TM run on WMoRh2 (Pmm2) (remark: doubtful) finished: mean Fermi velocity = 4.979 10⁵ m/s
HSE06 hybrid DFT run on tetragonal TiZn3 (P4/mmm, #123) (remark: doubtful) finished: mean Fermi velocity = 7.218 10⁵ m/s
DFT (PBEsol) run on tetragonal ZrS (P4/nmm, #129), (110)-plane biaxial strain: +1.6% (remark: doubtful) finished: mean Fermi velocity = 4.850 10⁵ m/s
WC run on ScZrRuCo (P4mm), -1.2% biaxial strain in the (100) plane (remark: doubtful) finished: mean Fermi velocity = 3.442 10⁵ m/s
rSCAN run on monoclinic ordered PtGe0.5Si0.5 (Cm, #8) (remark: doubtful) finished: mean Fermi velocity = 11.04 10⁵ m/s
HSE06 hybrid DFT run on Heusler ZrPd2Al finished: mean Fermi velocity = 4.937 10⁵ m/s
HISS run on orthorhombic Zr3Mg (Pmmm, #47) (remark: doubtful) finished: mean Fermi velocity = 2.178 10⁵ m/s
DFT-LDA run on cubic Hf2MnIr (Fm-3m, #225) (remark: doubtful) finished: mean Fermi velocity = 3.080 10⁵ m/s